Calculated properties

Formula  Space group  Case  Method  Remark  Result
monoclinic AsKS2  Pc  -  the Bethe-Salpeter equation (on r²SCAN's bands)  -  BSE binding energy of the lowest singlet exciton 0.590 eV; E(first bright exciton) − E(S1) 0.000 meV; total oscillator strength of the first bright excitonic transition 0.92 per nm³; oscillator strength f of the lowest-energy bright exciton, maximized over light polarization 2.8 per nm³; exciton singlet–triplet splitting 285.3 meV
tetragonal CdPd2Pt  P4/mmm  -  r2SCAN  -  electron group velocity at the Fermi surface 5.14 10⁵ m/s
cubic Cd2LiMg  Fm-3m  -  r2SCAN  -  net magnetic moment μ 0.00 Bohr magnetons per atom
orthorhombic CuLiN2Sr2  Pmmm  temperature: 300  Boltzmann equation in PET-MAD, on a structure that the potential relaxed and DFT didn't  -  coherence fraction κC/κL at room temperature (MLIP, BTE) 2 %; four-phonon scattering fraction for heat-carrying phonons at room temperature (BTE, MLIP) 10 %; phonon MFP at 50% of cumulative κL at room temperature from the Boltzmann transport equation with an MLIP 25.3 nm
hexagonal GaGeK  P6_3/mmc  -  PBE  -  D_calc 3.44 g/cm3; formation energy with respect to competing phases -36 meV per atom; cohesive energy per atom 2.63 eV per atom; DOS at EF 0.01 per eV per atom
MgIr2Pt  Imm2  -  r2SCAN  -  D_calc 17.05 g/cm3; formation energy with respect to competing phases 170 meV per atom; cohesive energy per atom 5.70 eV per atom; DOS at EF 1.09 per eV per atom
monoclinic AlLiO5W  Cc  -  r2SCAN  -  cell volume per atom 11.6 Å3/atom
cubic AuNa  Pm-3m  -  r2SCAN  -  net magnetic moment μ 0.00 Bohr magnetons per atom
trigonal Cs2HgO2Rb2  P3m1  -  r2SCAN  -  D_calc 4.93 g/cm3; formation energy with respect to competing phases 58 meV per atom; cohesive energy per atom 2.19 eV per atom
monoclinic CuNbS5Sn  P2_1/m  -  r²SCAN+rVV10  or more  m*e along the heaviest axis 50 mₑ
orthorhombic BiBr  Pnma  -  r²SCAN+rVV10  -  formation energy with respect to competing phases 83 meV per atom
double perovskite GeLa2MgO6  -  temperature: 300, grain: 20  Boltzmann equation in r²SCAN  -  orientation-averaged phonon thermal conductivity at room temperature from r²SCAN Boltzmann transport calculations 3.02 W/(m K); r2SCAN BTE phonon thermal conductivity κph in the direction of poorest heat conduction at room temperature 2.71 W/(m K); ratio of maximum to minimum directional lattice thermal conductivity at room temperature from the Boltzmann transport equation with the r2SCAN functional 1.34; ⟨Γ/ω⟩ (phonon BTE, r2SCAN, 300 K) 2.9 %; coherence fraction κC/(κP + κC) at room temperature from r2SCAN BTE calculations 13 %; κL (r2SCAN, T = 300 K, grain size 20 nm) 2.2 W/(m K)
cubic LiSn3  F-43m  compare: mixture  PBEsol  -  volume V from the PBE functional revised for solids (PBEsol) 28.46 Å3/atom; PBEsol formation energy -0.104 eV per atom
Y2Ni2Sn  Immm  -  phonons alone in PBEsol, at 300 K  -  electron MFP at room temperature 4.8 nm
cubic MoTa2Ti  Fm-3m  -  r²SCAN+rVV10  -  net magnetic moment μ 0.00 Bohr magnetons per atom
trigonal Cl3S4ScTi2  P-3  -  an independent-particle absorption spectrum (r²SCAN+D4, shifted to HSE06's gap)  -  threshold energy hν for an absorption coefficient of 1 per micron 0.78 eV; high-frequency dielectric constant ε∞ in the independent-particle approximation 8.77; long-wavelength birefringence in the independent-particle approximation 0.960; n(0) (IPA) 2.96; calculated optical absorption edge minus bandgap 0.12 eV